{"formula": "AlMe2Cl adsorbed on bare Nb(110)", "case": "coverage 0.81 per nm², intact", "xc": "r²SCAN+rVV10", "remark": "at best metastable, as a reacted form is lower in r2SCAN+rVV10", "slab deformation energy [eV]": 0.28, "distortion energy of the adsorbate, E_dist,ads [eV]": 1.39, "interaction energy between the deformed adsorbate and the deformed surface [eV]": -3.91, "non-local dispersion part of the adsorption energy [eV]": -0.44}
{"formula": "a-SiO2 (4.1 OH/nm²)", "case": "etch step (*O)3SiF + HBr(g) → (*O)2SiBrF + *OH (HBr breaking the Si-O back bond), attack on the 1.63 Å bond of the Si with pre-reaction bonds to F (1.56 Å) and O (1.61, 1.62, 1.63 Å), in a cell of 1.45 nm²", "xc": "r²SCAN+rVV10", "remark": "one patch of a glass that a learned potential made; one site of one small amorphous model; the surface is metastable, as it has a lower form", "highest occupied orbital energy of the initial slab on the absolute vacuum scale [eV]": -8.03, "vacuum-referenced lowest unoccupied eigenvalue of the slab prior to the step [eV]": -1.85, "out-of-plane dipole change per cell at the transition state (relative to the surface before reaction, positive outwards) [e Å]": -0.41}
{"formula": "gaseous Hf(NH2)2(NMe2)", "case": "name: diamido(dimethylamido)hafnium", "xc": "r²SCAN-D4//ωB97X-D3(BJ)", "remark": "not checked against measurements", "ionization energy without geometry relaxation [eV]": 5.82, "first adiabatic ionization energy [eV]": 5.64, "vertical electron affinity EA_v [eV]": -0.01, "adiabatic electron affinity E_ea [eV]": 0.10, "vertical detachment energy of the anion [eV]": 0.33}
{"formula": "appearance of O⁺ from gaseous Zr(O)H under electron impact (co-products: ZrH + 2 e⁻)", "xc": "B2GP-PLYP-D3(BJ)//ωB97X-D3(BJ)", "remark": "not checked against measurements; a ground state's spin is unsure", "0 K thermochemical threshold energy [eV]": 21.81}
{"formula": "CO on hydroxyl-covered wurtzite ZnO(0001), bridging OH density 5.6 nm⁻²", "case": "associative (non-dissociative) adsorption at 0.92 nm⁻²", "xc": "rev-vdW-DF2//r²SCAN+rVV10", "remark": "not checked against measurements; the slab has an unscreened polarization field; a bond of the surface opens", "adsorbate binding energy E_b (more negative = stronger binding) [eV]": -0.86}
{"formula": "Ru", "sg": "P63/mmc", "case": "step along [0001] on the (10-10) surface, unreconstructed, terrace ending in a close pair of planes, one layer high, from the vicinal (3-1-20) surface with terraces 6.7 Å wide, lowest-energy edge termination in PBEsol, whose least coordinated atom is Ru with 7 neighbours", "xc": "GGA-PBEsol", "remark": "such dipoles came out smaller than the few measured ones", "dipole moment per step-edge period μ_step (positive for a work function decrease) [D]": 0.241}
{"formula": "zinc-blende Si0.5Ge0.5", "case": "interstitial Br atom (Br(i)), atomically ordered alloy, minimum-energy site along the migration pathway", "xc": "HSE", "remark": "a rival form or path lies close; not checked against measurements", "lowest diagonal component of the elastic dipole tensor in its principal axes, for charge state -1 and a Fermi level at the valence band edge (positive if it swells the crystal) [eV]": 4.8, "middle of the three eigenvalues of the elastic dipole P, charge state q = -1, Fermi level pinned at the VBM, P > 0 for expansion [eV]": 7.6, "largest eigenvalue of the defect force-dipole tensor at charge -1, with the Fermi level at the valence band edge (positive when the defect expands the lattice) [eV]": 25.1}
{"formula": "electron-attachment-induced fragmentation of vapor-phase MoOBr2 into MoBr2⁻ and neutral O", "xc": "ωB97M-V//ωB97X-D3(BJ)", "remark": "not checked against measurements", "0 K thermochemical threshold energy [eV]": 3.91}